Simulation summary

Crystal, Case, Theory, Remark, Result
the aqueous equilibrium [MoO3(OH)]⁻ + C7H6O3 ⇌ [MoO2(C7H4O3)(OH)(H2O)]⁻, "ligand, in any protonation state: salicylate", ωB97M-V/SMD//B3LYP-D4 with no outer waters, "not checked against measurements, and ωB97M-V/SMD's mean absolute error on binding constants is 9.3 log units", log10 of the equilibrium constant at 25 °C -2.3; standard Gibbs energy of reaction at 25 °C 13.0 kJ/mol
conversion of [Hf(OH)6]²⁻ and C6H5NO2 to [Hf(C6H4NO2)(OH)5]²⁻ and H2O in the aqueous phase, "ligand, in any protonation state: picolinate", ωB97M-V/C-PCM//B3LYP-D4 with no outer waters, "not checked against measurements, and ωB97M-V/SMD's mean absolute error on binding constants is 9.3 log units", log10 of the equilibrium constant at 25 °C 9.2
conversion of [Hf(C2O4)2(OH)2(H2O)]²⁻ and C2H2O4 to [Hf(C2O4)3(H2O)2]²⁻ and H2O in the aqueous phase, "ligand, in any protonation state: oxalate", PBE0-D3(BJ)/SMD//B3LYP-D4 with 12 explicit outer waters, "not checked against measurements, and ωB97M-V/SMD's mean absolute error on binding constants is 2.5 log units", log10 of the equilibrium constant at 25 °C 12.0
the aqueous equilibrium [Zr(OH)4(H2O)2] + C4H6O5 ⇌ [Zr(C4H4O5)(OH)2(H2O)2] + 2 H2O, "ligand, in any protonation state: L-malate", ωB97M-V/C-PCM//B3LYP-D4 with no outer waters, "not checked against measurements, and ωB97M-V/SMD's mean absolute error on binding constants is 9.3 log units", log10 of the equilibrium constant at 25 °C 8.5
the aqueous equilibrium [Ge(H3SiO4)(OH)4]⁻ + H4SiO4 ⇌ [Ge(H3SiO4)2(OH)3]⁻ + H2O, "ligand, in any protonation state: silicate", PBE0-D3(BJ)/SMD//B3LYP-D4 with no outer waters, "not checked against measurements, and ωB97M-V/SMD's mean absolute error on binding constants is 9.3 log units", log10 of the equilibrium constant at 25 °C 1.2
aqueous [TaO(OH)4(H2O)]⁻ + C4H6O5 ⇌ [Ta(C4H3O5)(OH)3]⁻ + 3 H2O, "ligand, in any protonation state: L-malate", ωB97M-V/SMD//B3LYP-D4 with 12 explicit outer waters, "not checked against measurements, and ωB97M-V/SMD's mean absolute error on binding constants is 2.5 log units", log10 of the equilibrium constant at 25 °C 11.7; standard Gibbs energy of reaction at 25 °C -66.9 kJ/mol
aqueous-phase ligand exchange between [Pt(NH3)(OH)4(H2O)] and NH3 yielding [Pt(NH3)2(OH)4] + H2O, -, ωB97M-V/SMD//B3LYP-D4 with no outer waters, "not checked against measurements, and ωB97M-V/SMD's mean absolute error on binding constants is 9.3 log units", log10 of the equilibrium constant at 25 °C 12.6; standard Gibbs energy of reaction at 25 °C -72.2 kJ/mol
reaction [WO4]²⁻ + C7H6O3 ⇌ [WO2(C7H4O3)(OH)2]²⁻ in aqueous solution, "ligand, in any protonation state: salicylate", ωB97M-V/SMD//B3LYP-D4 with 12 explicit outer waters, "not checked against measurements, and ωB97M-V/SMD's mean absolute error on binding constants is 2.5 log units", log10 of the equilibrium constant at 25 °C 6.3; standard Gibbs energy of reaction at 25 °C -36.0 kJ/mol
complex formation in water (C2H2O4 + [Si(C2O4)2(OH)2]²⁻ → [Si(C2O4)3]²⁻ + 2 H2O), "ligand, in any protonation state: oxalate", ωB97M-V/SMD//B3LYP-D4 with no outer waters, "not checked against measurements, and ωB97M-V/SMD's mean absolute error on binding constants is 9.3 log units", log10 of the equilibrium constant at 25 °C 10.1; standard Gibbs energy of reaction at 25 °C -57.7 kJ/mol
[WO2(OH)2(H2O)2](aq) + C7H6O3 ⇌ [WO(C7H4O3)(OH)2(H2O)](aq) + 2 H2O, "ligand, in any protonation state: salicylate", r²SCAN-D4/SMD//B3LYP-D4 with no outer waters, "not checked against measurements, and ωB97M-V/SMD's mean absolute error on binding constants is 9.3 log units", log10 of the equilibrium constant at 25 °C 0.9
reaction of [Hf(OH)2(H2O)6]²⁺ with C7H6O3 in water to give [Hf(C7H4O3)(H2O)6]²⁺ and 2 H2O, "ligand, in any protonation state: salicylate", LC-ωPBE-D3(BJ)/SMD//B3LYP-D4 with no outer waters, "not checked against measurements, and ωB97M-V/SMD's mean absolute error on binding constants is 9.3 log units", log10 of the equilibrium constant at 25 °C 6.3
reaction [VO2(H3PO4)(H2O)3]⁺ + H3PO4 ⇌ [VO(H2PO4)(H3PO4)(OH)(H2O)2]⁺ + H2O in aqueous solution, "ligand, in any protonation state: phosphate", ωB97M-V/C-PCM//B3LYP-D4 with no outer waters, "not checked against measurements, and ωB97M-V/SMD's mean absolute error on binding constants is 9.3 log units", log10 of the equilibrium constant at 25 °C 5.4
aqueous-phase ligand exchange between [NbO(C2H3O2)(OH)2(H2O)2] and C2H4O2 yielding [NbO(C2H3O2)(C2H4O2)(OH)2(H2O)] + H2O, "ligand, in any protonation state: acetate", DLPNO-CCSD(T)/CBS//B3LYP-D4 plus ωB97M-V/SMD solvation with no outer waters, "not checked against measurements, and ωB97M-V/SMD's mean absolute error on binding constants is 9.3 log units", log10 of the equilibrium constant at 25 °C -1.9
the aqueous equilibrium [SiO2(OH)2]²⁻ + C6H6O3 ⇌ [SiO2(C6H5O3)(OH)]²⁻ + H2O, "ligand, in any protonation state: maltolate", LC-ωPBE-D3(BJ)/SMD//B3LYP-D4 with no outer waters, "not checked against measurements, and ωB97M-V/SMD's mean absolute error on binding constants is 9.3 log units", log10 of the equilibrium constant at 25 °C -2.0
reaction [AsO2(C2H3O2)(OH)]⁻(aq) + C2H4O2(aq) ⇌ [AsO(C2H3O2)2(OH)2]⁻(aq), "ligand, in any protonation state: acetate", PBE0-D3(BJ)/SMD//B3LYP-D4 with 12 explicit outer waters, "not checked against measurements, and ωB97M-V/SMD's mean absolute error on binding constants is 2.5 log units; a species may have a lower form", log10 of the equilibrium constant at 25 °C -5.8